When the initial uptake of (tert-butylimido)tris(dimethylamido)tantalum with no inhibitor on bare Cu(111) versus methylated amorphous SiO₂ (SiOCH model) with 2.8 Si-CH₃ per nm² and 1.4 OH per nm² (partial pressure of the precursor: 10 Pa) is calculated with transition-state theory on r2SCAN+rVV10 (no better than guessing on published processes) (remark: this method missed its lab check on sticking probabilities; first steps on ideal surfaces, not a film's selectivity; one patch of a glass that a learned potential made; the slab may have a lower form; this approach missed its lab check on selectivity; uptake on Cu(111) may be too high; uptake on SiOCH may be too high), the log10 of the uptake rate on Cu(111) over that on SiOCH (150 °C) is 0.0, the log10 of the uptake rate on Cu(111) over that on SiOCH (250 °C) is 0.0 and the log10 of the uptake rate on Cu(111) over that on SiOCH (350 °C) is -0.3.
When the reaction [C4H9S]* + Ru(EtCp)2 → EtCp* + [C4H9S]Ru(EtCp) (Ru(EtCp)2 = bis(ethylcyclopentadienyl)ruthenium) at a full inhibitor layer of butanethiol (bound by BuSH → C4H9S* + H*; 4.4 per nm²), less one molecule per cell, on bare NiSi(010) slab cut from the Pnma cell with b as its shortest edge (supercell area 1.13 nm², p_gas = 10 Pa) is calculated with transition-state theory on r2SCAN+rVV10 (remark: not checked against measurements; from a constrained structure, not a true saddle; the reference layer relaxed to a lower form; the slab has a lower form; with estimated vibrations), the Arrhenius activation energy of the reaction from the adsorbed state (250 °C) is 3.41 eV, the log10 of the prefactor of the reaction from the adsorbed state in s⁻¹ (250 °C) is 13.0, the log10 of the rate constant of the reaction from the adsorbed state in s⁻¹ (250 °C) is -19.8 and the log10 of the reaction probability per collision (250 °C) is -33.0.
We ran optB88-vdW//r2SCAN+rVV10 on the reaction Ru(PhEt)(Et-chd) → Ru(PhEt)* + Et-chd (Ru(PhEt)(Et-chd) = (1-ethyl-1,4-cyclohexadiene)(ethylbenzene)ruthenium) on a-SiO₂ with 4.1 F/nm² (supercell area of 1.45 nm²) (remark: not checked against measurements; a structure isn't fully relaxed; one patch of a glass that a learned potential made; the slab has a lower form) and found that its reaction energy (from the separated reactants to the separated products) is 2.66 eV.
We ran r2SCAN+rVV10 on the reaction C8H11O2Si* + H2O → C8H12O3Si + H* at a full inhibitor layer of trimethoxy(phenyl)silane (bound by SiPh(OMe)3 + H* → SiC8H11O2* + CH4O; 2.5 per nm²) on amorphous HfO2 with 6.7 OH per nm² (1.19 nm² cell) (remark: one patch of a glass that a learned potential made) and found that its length of the new H-O bond in the product is 0.96 Å.
When AlCl3 adsorbed on a full inhibitor layer of aniline (bound by aniline → C6H6N* + ½ H2; 5.4 per nm²), less one molecule per cell, on bare (111) face of copper (supercell area of 1.48 nm²) is calculated with transition-state theory on r2SCAN+rVV10 (remark: not checked against measurements; it binds more strongly between the inhibitors; rates may be too high at low temperature; with estimated vibrations), the Arrhenius activation energy of molecular desorption (250 °C) is 0.92 eV, the log10 of the prefactor of molecular desorption in s⁻¹ (250 °C) is 16.4, the log10 of the rate constant of molecular desorption in s⁻¹ (150 °C) is 5.5, the log10 of the rate constant of molecular desorption in s⁻¹ (250 °C) is 7.6 and the log10 of the rate constant of molecular desorption in s⁻¹ (350 °C) is 9.0.
We ran transition-state theory on optB88-vdW//r2SCAN+rVV10 on the reaction Ru(cymene)(chd·H)* + H2 → RuH(cymene)(chd·H)* + H* (with that H on an atom that held the fragment) on O-Ru(cymene)(chd·H)*-decorated amorphous Ta₂O₅ (4.7 OH per nm²), made by O-H* + Ru(cymene)(chd) → O-Ru(cymene)(chd·H)* (supercell area 1.27 nm², p_gas = 10 Pa) (remark: not checked against measurements; a by-product's leaving isn't counted; a lower path may exist; a product has no bond to the surface, and might desorb; one patch of a glass that a learned potential made; other bonds change too; the product can fall back, so it assumes a further step that takes 1 s; the slab has a lower form; with estimated vibrations) and found that its log10 of the net rate per site in s⁻¹, ignoring competing reactions (150 °C) is -8.2, its log10 of the net rate per site in s⁻¹, ignoring competing reactions (250 °C) is -8.1, its log10 of the net rate per site in s⁻¹, ignoring competing reactions (350 °C) is -8.6 and its log10 of the net rate per site in s⁻¹, ignoring competing reactions (450 °C) is -8.9.
We ran r2SCAN+rVV10 on H2 adsorbed on amorphous Al2O3 with 7.2 OH per nm², carrying the product of Ru(chd)(CO)3 → Ru(chd)(CO)2* + CO (1.11 nm² cell) (remark: not checked against measurements; one patch of a glass that a learned potential made; the slab has a lower form) and found that its molecular adsorption energy (negative if bound) is -0.11 eV.
We ran transition-state theory on optB88-vdW//r2SCAN+rVV10 on the reaction MoOCl3* + H2 → MoHOCl2* + HCl on amorphous TiO₂ with 4.1 OH per nm², carrying the product of O-H* + MoOCl₄ → O-MoOCl₃* + HCl (supercell area 1.46 nm², p_gas = 10 Pa) (remark: not checked against measurements; one patch of a glass that a learned potential made; with estimated vibrations) and found that its Arrhenius activation energy of desorption of the gaseous product (250 °C) is 0.31 eV and its log10 of the rate constant of desorption of the gaseous product in s⁻¹ (250 °C) is 11.1.
We ran optB88-vdW//r2SCAN+rVV10 on the reaction O-H* + Ta(NMe2)5 → O-Ta(NMe2)4* + HNMe2 (Ta(NMe2)5 = pentakis(dimethylamido)tantalum) on disordered RuO2 layer on Ru(0001), with 3.8 OH per nm² (a model of ruthenium's native oxide) (1.57 nm² cell) (remark: r2SCAN+rVV10 missed its lab check on barriers; a structure isn't fully relaxed; its electronic state is in doubt; one patch of a glass that a learned potential made) and found that its activation barrier (from the adsorbed state) is 0.05 eV and its transition-state energy (relative to the separated reactants) is -2.42 eV.
We ran r2SCAN+rVV10 on the reaction AlHMe2 → C2H6Al* + H* (by C-H scission, on the surface's metal atoms; AlHMe2 = hydridodimethylaluminium) at a full inhibitor layer of butanethiol (bound by BuSH → C4H9S* + ½ H2; 5.6 per nm²) on bare TiN(100) (1.78 nm² cell) (remark: an unconfirmed saddle; other bonds change too; the inhibitors move aside, over an unknown barrier; the reference layer relaxed to a lower form) and found that its Bader charge of the reacting Ti atom at the transition state is 1.93 e, its Bader charge of the reacting C atom at the transition state is -1.15 e and its Bader charge of the reacting H atom at the transition state is 0.35 e.
When tetrakis(dimethylamido)hafnium adsorbed on a full inhibitor layer of aniline (bound by aniline → C6H6N* + ½ H2; 2.7 per nm²) on bare (110) face of tungsten (supercell area of 1.48 nm²) is calculated with transition-state theory on r2SCAN+rVV10 (remark: not checked against measurements; with estimated vibrations), the Arrhenius activation energy of molecular desorption (250 °C) is 0.86 eV, the log10 of the prefactor of molecular desorption in s⁻¹ (250 °C) is 19.1, the log10 of the rate constant of molecular desorption in s⁻¹ (150 °C) is 8.8, the log10 of the rate constant of molecular desorption in s⁻¹ (250 °C) is 10.8 and the log10 of the rate constant of molecular desorption in s⁻¹ (350 °C) is 12.1.
When the reaction Ru(EtCp)* + H2 → RuH* + EtCpH on β-Si3N4(0001) with 6.0 OH and 6.0 NH per nm², carrying the product of O-H* + Ru(EtCp)(dmpd) → O-Ru(EtCp)* + Hdmpd (supercell area 1.50 nm², p_gas = 10 Pa) is calculated with transition-state theory on optB88-vdW//r2SCAN+rVV10 (remark: not checked against measurements; a lower path may exist; a structure isn't fully relaxed; includes a rearrangement of the surface; the product can fall back, so it assumes a further step that takes 1 s; the reference surface relaxed to a lower form; the slab has a lower form; with estimated vibrations), the log10 of the net rate per site in s⁻¹, ignoring competing reactions (150 °C) is -14.5, the log10 of the net rate per site in s⁻¹, ignoring competing reactions (250 °C) is -13.9, the log10 of the net rate per site in s⁻¹, ignoring competing reactions (350 °C) is -13.6 and the log10 of the net rate per site in s⁻¹, ignoring competing reactions (450 °C) is -13.3.
When the reaction [C4H9O3P]H* + Hf(NMe2)4 → [C4H9O3P]Hf(NMe2)3* + HNMe2 (Hf(NMe2)4 = tetrakis(dimethylamido)hafnium) at a full inhibitor layer of butylphosphonic acid (bound by BuPO3H2 + OH* → PC4H10O3* + H2O; 1.4 per nm²) on OH-terminated a-WO₃ (4.1 OH/nm²) as a model for tungsten native oxide (supercell area of 1.46 nm²) is calculated with r2SCAN+rVV10 (remark: not checked against measurements; from a constrained structure, not a true saddle; may be too low, as electrons probably enter the slab's coarsely sampled conduction band; one patch of a glass that a learned potential made; the true top may be higher), the transition-state energy (relative to the separated reactants) is -1.50 eV.
We ran r2SCAN+rVV10 on the reaction O-[C3H9Si]* + Hf(NMe2)4 → O-Hf(NMe2)3* + [C3H9Si]NMe2 (Hf(NMe2)4 = tetrakis(dimethylamido)hafnium) at a full inhibitor layer of (dimethylamino)trimethylsilane (bound by SiMe3(NMe2) + H* → SiC3H9* + C2H7N; 2.8 per nm²), less one molecule per cell, on wurtzite-type CoO(0001) surface with a bridging OH coverage of 5.7 nm⁻² (model of the native oxide of Co) (supercell area of 1.40 nm²) and found that its reacting Si-N distance at the transition state is 1.86 Å, its reacting Hf-O distance at the transition state is 2.04 Å, its reacting Si-O distance at the transition state is 2.22 Å and its reacting Hf-N distance at the transition state is 2.48 Å.
We ran transition-state theory on rev-vdW-DF2//r2SCAN+rVV10 on (cyclopentadienyl)tris(dimethylamido)hafnium adsorbed on a full inhibitor layer of 1-octanethiol (bound by OctSH → C8H17S* + ½ H2; 5.7 per nm²), less one molecule per cell, on bare (0001) face of ruthenium (supercell area 1.57 nm², p_gas = 10 Pa) (remark: not checked against measurements; the reference layer relaxed to a lower form; with estimated vibrations) and found that its log10 of the equilibrium fractional coverage by the intact molecule, ignoring reactions (250 °C) is -11.0.
We ran r2SCAN+rVV10 on the reaction Si-H* + MoOCl4 → Si-(MoOCl4·H)* on H/Si(110) (1 H on each first-layer Si) (supercell area of 1.25 nm²) and found that its H-Mo distance at the transition state (a bond that the reaction forms) is 1.84 Å, its O-Si distance at the transition state (a bond that the reaction forms) is 2.34 Å, its Si-H distance at the transition state (a bond that the reaction breaks) is 1.64 Å and its lower bound on the transition state's imaginary frequency is 175 cm-1.